Computed values

We ran DFT-r2SCAN on Ta6FeAl (Pm-3) and found that its E_f is -0.08 eV/atom.
When C9H11ClCu2O10 (Cmcm) is calculated with r2SCAN+rVV10, the effective mass of holes in the b direction is 13 m_e, the hole effective mass along a is 14 m_e and the m*_h,∥c is 17 m_e.
We ran DFT-r2SCAN on Tl4PbU3O12 (Im-3m) and found that its occupation n_2p per O atom is 4.6 and its occupied O 2p band center relative to the valence band maximum is -2.37 eV.
When NaPH (P1) is calculated with DFT-r2SCAN, the distance to the convex hull is 42 meV/atom, the E_coh per atom is 2.58 eV/atom and the volumetric mass density is 1.57 g/cm^3.
We ran DFT-r2SCAN on Sc12RuAl3 (P4/mmm) and found that its ρλ along the worst axis is 34.7 ×10⁻¹⁶ Ω m² and its spin polarization P of the electric current is 14 %.
When Tb5S7 (C2/m) is calculated with DFT-r2SCAN, the minimum Tb–S interatomic distance is 2.69 angstrom.
We ran DFT-r2SCAN on Sc4NiRu2 (R-3m) and found that its real part ε_1 of the complex permittivity for 633 nm light is -1.8 and its ε_2 at 633 nm is 15.
When Mg3Ag4In2 (P-3m1) is calculated with DFT-r2SCAN, the interband ε_2 at 3 eV is 11 and the interband ε_2 at 5 eV is 1.6.
We ran DFT-r2SCAN on Hf4As3P (P-3m1) and found that its wavelength of the dip in reflectivity is 410 nm and its R_min at the reflectivity dip is 37 %.
When Pd6Ge2As (P-62m) is calculated with DFT-r2SCAN, the mean Bader charge on palladium atoms is -0.15 e, the mean Bader charge on germanium atoms is 0.43 e and the mean Bader charge on arsenic atoms is 0.07 e.
We ran DFT-HSE06 on C18H12Cl4 (P21/c) and found that its theoretical smallest direct band-gap energy E_g,dir is 2.29 eV and its theoretical band-gap energy (incl. SOC) is 2.29 eV.
We ran DFT-r2SCAN on Ti3TaN2 (Cmcm) and found that its real part ε_1 of the complex permittivity for 633 nm light is 3.1 and its ε_2 at 633 nm is 22.
We ran DFT-r2SCAN on ReBe22 (Fd-3m) and found that its interband ε_2 at 0.5 eV is 60, its interband ε_2 at 0.75 eV is 34, its interband ε_2 at 1 eV is 28, its interband ε_2 at 1.25 eV is 29, its interband ε_2 at 1.5 eV is 25 and its interband ε_2 at 2 eV is 20.
When BaCu4P2 (R-3m) is calculated with DFT-r2SCAN, the minimum Cu–P interatomic distance is 2.33 angstrom and the minimum Ba–P interatomic distance is 3.26 angstrom.
We ran r2SCAN+rVV10 on C4H6Ag2F6O7S2 (P-1) and found that its rigidity modulus is 6.7 GPa, its elastic modulus (E) is 17.9 GPa, its ν is 0.34, its volumetric mass density is 3.10 g/cm^3, its hydrostatic bulk modulus is 18.0 GPa and its Ranganathan–Ostoja-Starzewski anisotropy index is 1.8.
When Ba2Y2O5 (C2/m) is calculated with DFT-r2SCAN, the mean atoms-in-molecules (AIM) basin volume for Ba is 23.6 Å3, the mean atoms-in-molecules (AIM) basin volume for Y is 13.2 Å3 and the mean atoms-in-molecules (AIM) basin volume for O is 16.6 Å3.